Simulation summary

Au2 In1 Np1 in No. 225; GGA-PBEsol; energy to promote an f electron to empty band states (Hubbard-I limit) 0.9 eV
UScSi in P4/nmm; GGA-PBEsol; energy to promote an f electron to empty band states (Hubbard-I limit) 0.1 eV
Nd1 P3 Se1 Th1 in No. 11; GGA-PBEsol; energy to promote an f electron to empty band states (Hubbard-I limit) 5.9 eV
Bi1 Gd5 Pd2 in No. 140; GGA-PBEsol; energy to promote an f electron to empty band states (Hubbard-I limit) 7.8 eV
CeZrSb in I4/mmm; GGA-PBEsol; energy to promote an f electron to empty band states (Hubbard-I limit) 1.6 eV
Al1 H6 Pr1 in No. 166; GGA-PBEsol; energy to promote an f electron to empty band states (Hubbard-I limit) 4.6 eV
Br6 Na3 Sm1 in No. 148; GGA-PBEsol; energy to promote an f electron to empty band states (Hubbard-I limit) 7.5 eV